Calculated properties

[HSE06] an O vacancy with added H near the interface of amorphous HfO2 on amorphous InGa3Zn2O8, 1.4 Å into the amorphous InGa3Zn2O8 from interface 1 (remark: one site in one model; one charge is only metastable; the glass itself may hold the carrier; the passivant doesn't stay bonded at the defect; includes a wider rearrangement of the stack; its depth differs with its charge; this method missed its lab check): trap energy E_T − E_V for the +3/+1 transition, with respect to the a-InGa3Zn2O8 valence band = 3.19 eV